Simulation summary

CClBr + H₃Si–SiCl₃ insertion reaction by OrbMol (a learned potential, on PBE0 structures) => E(TS) − E(separated reactants) for insertion 1.60 kJ/mol, net energy change from reactants to products -333.67 kJ/mol, ΔEST of the inserting species 76.16 kJ/mol
SiH(SiH₃) + H₃C–SiH₂SiH₃ insertion reaction by CCSD(T) (PySCF, jul-cc-pV(D+d)Z) => E(TS) − E(separated reactants) for insertion 46.83 kJ/mol, net energy change from reactants to products -220.11 kJ/mol, ΔEST of the inserting species 54.44 kJ/mol
the insertion of AlH into H3C-SiH3 by CCSD(T) at the basis limit => E(TS) − E(separated reactants) for insertion 127.79 kJ/mol, net energy change from reactants to products -114.70 kJ/mol, ΔEST of the inserting species 186.93 kJ/mol
the insertion of Ga(SH) into H3Si-SnH3 by CCSD(T) (Psi4, jul-cc-pV(D+d)Z) => E(TS) − E(separated reactants) for insertion 116.23 kJ/mol, net energy change from reactants to products -56.80 kJ/mol
C(OH)(CH₃) + H₃C–SnH₃ insertion reaction by CCSD(T) at the basis limit => E(TS) − E(separated reactants) for insertion 42.63 kJ/mol, net energy change from reactants to products -232.18 kJ/mol, ΔEST of the inserting species 130.64 kJ/mol
the insertion of GeCl2 into H3C-SiH3 by ωB97M-V (PySCF, def2-TZVPD, basis: jun-cc-pV(T+d)Z) => E(TS) − E(separated reactants) for insertion 175.80 kJ/mol, net energy change from reactants to products -39.38 kJ/mol
SiCl(OH) + H₃Si–SiH₃ insertion reaction by CCSD(T) at the basis limit => E(TS) − E(separated reactants) for insertion 102.45 kJ/mol, net energy change from reactants to products -116.33 kJ/mol, ΔEST of the inserting species 261.64 kJ/mol
CHF + H₃Si–GeH₃ insertion reaction by CCSD(T) at the basis limit => E(TS) − E(separated reactants) for insertion 6.61 kJ/mol, net energy change from reactants to products -317.70 kJ/mol, ΔEST of the inserting species 66.52 kJ/mol
the insertion of CHI into H3C-SiH2SiH3 by OrbMol (a learned potential, on PBE0 structures) => E(TS) − E(separated reactants) for insertion 11.29 kJ/mol, net energy change from reactants to products -372.72 kJ/mol, ΔEST of the inserting species 11.09 kJ/mol